| Crystal | Symmetry | System | Theory | Remark | Result |
|---|---|---|---|---|---|
| monoclinic zirconium oxide | - | Cl substituting for O next to an O vacancy (Cl_O–V_O), charge -2, spin 1/2, on the O site with 4 Zr at a mean 2.21 Å and the O site with 3 Zr at a mean 2.09 Å, about C1 symmetry, nucleus: Zr with 6 O at 2.08 to 2.28 Å, 3.28 Å from the atom with the most spin | DD-PBE0 on HSE06 geometries | not checked against measurements | ⁹¹Zr quadrupole coupling constant C_Q 19.2 MHz |
| HfZrO4 | Pc | Ga on Hf's site, polar orthorhombic phase, Hf and Zr in alternate (001) planes, charge 0, spin 1/2, about C1 symmetry, nucleus: Zr with 7 O at 2.01 to 2.36 Å, 2.36 Å from the atom with the most spin | PBEsol on HSE06 geometries | a lower, rearranged state exists | ⁹¹Zr quadrupole coupling constant C_Q -41.5 MHz; Voronoi atomic spin population ρ -0.006 electrons |